Computed values

Compound & Space group & Case & Method & Remark & Result \\
\hline
AlTi & Pmma & zirconium atom occupying a titanium lattice site (next to 6 Al and 6 Ti), 1 in 16 & DFT-r2SCAN & - & ΔE$_{sub}$ 0.30 eV \\
Cd$_{3}$S$_{2}$Te(010) surface & Imm2 & 12.8 Å film & DFT (LDA) & - & calculated E$_{g}$^dir 0.799 eV \\
RuTaSi & P2$_{1}$/m & neutral tantalum vacancy defect (next to 7 Ru and 5 Si), 36-atom cell & r2SCAN+D3(BJ) & - & density of electronic states g(E) within roughly 0.4 eV on either side of the Fermi level 0.594 states/eV per atom \\
NiCoPt$_{2}$Fe$_{10}$Mn$_{2}$ & Imm2 & - & DFT-PBEsol & - & density of electronic states g(E) within roughly 0.4 eV on either side of the Fermi level 0.949 states/eV per atom; spin polarization around the Fermi energy -16.67 %; largest single-site spin moment (m$_{max}$) 3.028 Bohr magnetons; formation energy referenced to the Amm2 phases of MnFe$_{5}$PtCo and MnFe$_{5}$PtNi 2.677 meV atom⁻¹ \\
La$_{2}$PTe & Pmmn & - & DFT-PBEsol & - & incompressibility 69 GPa \\
Ni$_{7}$Ge & P$\bar{6}$m2 & - & DFT-HSE06 & doubtful & formation enthalpy -0.18 eV per atom \\
CoNi4 & I4/m & (110) surface, 3.9 Å film & DFT-PBEsol & - & net magnetic moment μ 0.95 μB/atom \\
YNi2Al3 & P6/mmm & neutral Y vacancy (18-fold site), 36-atom cell & DFT-r2SCAN & - & density of electronic states g(E) within roughly 0.4 eV on either side of the Fermi level 0.434 states/eV per atom \\
CuPt$_{2}$Mo(110) surface & P4/mmm & 7.8 Å film & DFT-HSE06 & doubtful: it includes the strain energy of another functional's geometry & surface energy 2.46 J/m2 \\
AlZr$_{3}$N & Cmcm & lead atom occupying a zirconium lattice site (14-fold site), 5.56% Pb & DFT-r2SCAN & - & density of electronic states g(E) within roughly 0.4 eV on either side of the Fermi level 0.556 states/eV per atom \\
AlGa$_{2}$BP$_{4}$ & P3m1 & selenium atom occupying a phosphorus lattice site (next to 1 Al and 3 Ga), 1 in 16 & DFT-r2SCAN & - & ΔE$_{sub}$ 0.79 eV \\
Al$_{2}$Ru(001) surface & Fddd & 8.8 Å film & DFT (LDA) & doubtful: it includes the strain energy of another functional's geometry & surface energy 2.32 J/m2 \\